Computed values

At the r2SCAN+rVV10 level, the reaction O-H* + GaCl3 → O-GaCl2* + HCl on amorphous HfO2 with 6.7 OH per nm² (1.19 nm² cell) (remark: this method missed its lab check on barriers; a lower path may exist; includes a surface proton's move; one patch of a glass that a learned potential made; the products lie above the transition state; the saddle covers only an earlier part of the step) shows a barrier height measured from the adsorbed state of 1.17 eV.
According to transition-state theory on r2SCAN+rVV10, the reaction Hf(NMe2)4 → C8H23HfN4* + H* (by C-H scission; Hf(NMe2)4 = tetrakis(dimethylamido)hafnium) at a full inhibitor layer of butyl(dimethylamino)dimethylsilane (bound by SiMe2(nBu)(NMe2) → SiC8H20N* + ½ H2; 1.9 per nm²), less one molecule per cell, on bare Ru(0001) (1.57 nm² cell, gas at 10 Pa) (remark: not checked against measurements; a higher saddle may lie on the way; an unconfirmed saddle; the inhibitors move aside, over an unknown barrier; with estimated vibrations) has a kB T² d ln k/dT for the reaction from the adsorbed state at 250 °C of 0.20 eV, a log10 of the attempt frequency for reaction from the adsorbed state in s⁻¹ at 250 °C of 13.1, a log10 of the first-order rate constant for reaction of the adsorbed species, in s⁻¹, at 250 °C of 11.2 and a log10 of the reactive uptake coefficient at 250 °C of 0.0.